{"compound": "interstitial H near the interface of Al2O3 on As-terminated In0.5Ga0.5As(001)", "system": "0.3 Å into the amorphous Al2O3 from interface 2, the lower As-terminated (001) face of In0.5Ga0.5As against Al2O3, bonded to 1 O at charge +1, bonded to 2 Al at charge -1", "method": "r²SCAN", "remark": "one site in one model; a metastable level in HSE06; includes a wider rearrangement of the stack; the H stays a proton, with its electrons on the stack's own atoms; its depth differs with its charge; the same calculation in HSE06 missed its lab check", "thermodynamic charge transition level ε(0/-1) referenced to the In0.5Ga0.5As valence band maximum [eV]": 0.00}